DFT results

r²SCAN on HSE06 geometries predicts that Au on C's site in C (space group Fd-3m) (charge +2, spin 1/2, about C3v symmetry, nucleus: C with 4 C at 1.52 to 1.54 Å, 5.46 Å from the atom with the most spin, mean of 3 alike) (remark: in a test radical the isotropic part was over 25% off the all-electron value) has a carbon-13 contact hyperfine coupling of 9.43 MHz and an anisotropic ¹³C HFC A<sub>aniso</sub> (A∥ = A<sub>iso</sub> + 2A_aniso) of 1.42 MHz.
PBEsol on HSE06 geometries gives a nearest-neighbor Ga<sub>Si</sub>–Ga<sub>Si</sub> pair in 4H-silicon carbide (4H polytype, charge -1, spin 1/2, on the hexagonal site of Si and the hexagonal site of Si, about Cs symmetry, nucleus: C with 3 Si at 1.85 to 1.87 Å and 1 Ga at 2.03 Å, 3.14 Å from the atom with the most spin, mean of 2 alike) a carbon-13 contact hyperfine coupling of 11.9 MHz, an anisotropic ¹³C HFC A<sub>aniso</sub> (A∥ = A<sub>iso</sub> + 2A_aniso) of 10.2 MHz and a spin-up minus spin-down electron count in the atom's Voronoi cell of 0.103 electrons.